Computed values

Q: What does LDA give for a free-standing 2D crystal of O4Pt4S3Se in P3m1 (2L) (remark: doubtful)?
A: The work function Φ is 4.6 eV.

Q: What does PBEsol give for the (1 0 0) facet of Co5Fe2 in C2/m (12.2 Å thick film)?
A: The work function Φ is 4.6 eV.

Q: What does r2SCAN give for the (1 0 0) facet of CdHf4Pt in C2/m (16.9 Å thick film)?
A: The work function Φ is 4.2 eV.

Task: estimate the rev-vdW-DF2 result for a sheet of gray As in R-3m (3 layers) (remark: doubtful).
Answer: work function Φ 4.6 eV
In experiments on As (R-3m), the work function is 3.75 eV (flagged relatively uncertain, photoemission).

Q: What does PBEsol give for the (0 1 0) facet of RhSi in P2_1/c (9.2 Å thick film)?
A: The work function Φ is 4.6 eV.

Task: estimate the PBEsol result for the (0 0 1) facet of CrGeTe2 in Pnnm (8.1 Å thick film).
Answer: work function Φ 4.3 eV

Task: estimate the r2SCAN result for the (1 1 0) facet of AlAuGa in P4mm (12.9 Å thick film).
Answer: work function Φ 4.7 eV

Q: What does r2SCAN give for a free-standing 2D crystal of AlBCO in P3m1 (5L) (remark: doubtful)?
A: The work function Φ is 2.6 eV.

Task: estimate the PBE result for the (0 0 1) facet of ε-Ag3Sn (10.5 Å thick film).
Answer: work function Φ 4.3 eV

Q: What does PBEsol give for substitutional Sb on the Mo site (site 2 of 3) in a sheet of Mo3Se8Ta (1 in every 9 substituted)?
A: The work function Φ is 5.3 eV.

Q: What does r2SCAN give for the (1 1 0) facet of AlBBe in F-43m (8.7 Å thick film)?
A: The work function Φ is 4.6 eV.

Q: What does PBE give for the (1 0 0) facet of Ge2PbSi in Pmn2_1 (4.2 Å thick film)?
A: The work function Φ is 4.5 eV.

Q: What does optB88-vdW give for the (0 0 1) facet of RhRu2 in C2/m (18.4 Å thick film)?
A: The work function Φ is 5.3 eV.

Task: estimate the vdW-DF-C09 result for the (1 0 0) facet of CuTi2 in I4/mmm (7.2 Å thick film).
Answer: work function Φ 3.0 eV

Task: estimate the r²SCAN+SOC result for a (010)-oriented slab of PPd3 (≈7 Å thick, Pd → Au substitution at the outermost Pd sites).
Answer: work function Φ 5.0 eV

Q: What does vdW-DF2 give for substitutional vanadium on the Mo site in a sheet of MoS4W (25% V-doped, at an in-plane biaxial strain of +2%)?
A: The work function Φ is 6.1 eV.